Compound & Space group & Case & Theory & Result \\
\hline
potassium pentafluorodistannate(II) & P$\bar{1}$, triclinic & - & HSE06 & calculated band gap 4.09 eV \\
NiSrF$_{6}$ & R$\bar{3}$, rhombohedral & - & r²SCAN+U & formation energy -2.66 eV/atom \\
BaTiAs$_{2}$O$_{8}$ & C2/m, monoclinic & - & r²SCAN with independent particles and HSE06's gap, at long wavelengths & long-wave birefringence by independent particles 0.044; long-wave refractive index by independent particles 1.83 \\
Ge$_{4}$Ir$_{6}$As$_{4}$S$_{9}$ & Cmc2$_{1}$, orthorhombic & - & PBEsol & net magnetic moment 0.00 μB/atom \\
In$_{4}$NiYb & Cmcm, orthorhombic & - & r2SCAN & density 8.74 g/cm³; energy above competing phases 5 meV/atom; cohesive energy 3.11 eV/atom; states at Fermi level 0.45 per eV per atom \\
PtLaSb & P6$_{3}$mc, hexagonal & - & r2SCAN & phonon-limited resistivity at 300 K along the best direction 55.37 μΩ cm; ratio of the highest to the lowest resistivity by direction 3.26; phonon-limited resistivity at 77 K by Ziman's formula in r2SCAN 15.04 μΩ cm; rise of the phonon-limited resistivity with temperature at 300 K in r2SCAN 0.344 % per K; Drude lifetime of the electrons at 300 K in r2SCAN 21.8 fs; plasma energy in r2SCAN 1.76 eV \\
Ca3Sc2Ti3O12 & R3 & - & r2SCAN & formation energy -3.46 eV/atom \\
BiCaRb$_{2}$I & P4/nmm, tetragonal & - & DD-RSH-CAM with spin-orbit coupling & calculated band gap 2.10 eV \\
Al$_{2}$Sr$_{3}$Ge$_{4}$ & C2/m, monoclinic & - & r2SCAN & calculated band gap 0.00 eV \\
spinel mercury thioindate & - & - & HSE06 & net magnetic moment 0.00 μB/atom \\
Nb$_{2}$Lu$_{3}$C$_{5}$ & R$\bar{3}$m, rhombohedral & - & r2SCAN & shear modulus 147.8 GPa; Young's modulus 356 GPa \\
ScCoC & P42/mmc & - & r2SCAN & formation energy -0.38 eV/atom \\
KLiBe2F6 & P42/nnm & - & r²SCAN+rVV10 & lowest optical vibration at Γ -38 cm⁻¹; highest vibration at Γ, with the longitudinal shift 989 cm⁻¹ \\
ScHgCsI$_{6}$ & I$\bar{4}$, tetragonal & - & r²SCAN+rVV10 & hole mass in the heaviest direction 3.38 mₑ; holes' distance to the next band at their edge 0.00 eV; electrons' least distance to the next band, among the states near their edge 1.52 eV; holes' least distance to the next band, among the states near their edge 0.00 eV \\
ordered Hf$_{0.5}$Ti$_{0.5}$O$_{2}$ & P2$_{1}$/c, monoclinic & temperature: 300 & r2SCAN & lattice thermal conductivity in its best direction at 300 K by the Boltzmann equation in r2SCAN 5.29 W/(m K); mean lattice thermal conductivity with one isotope of each element at 300 K by the Boltzmann equation in r2SCAN 4.68 W/(m K); share of the heat-carrying phonons' scattering that is by four-phonon collisions at 300 K by the Boltzmann equation in r2SCAN 3 %; free path beyond which half of the heat is carried at 300 K by the Boltzmann equation in r2SCAN 33.6 nm \\
PtCa$_{2}$Li & Fm$\bar{3}$m, cubic & - & r2SCAN & formation energy -0.54 eV/atom \\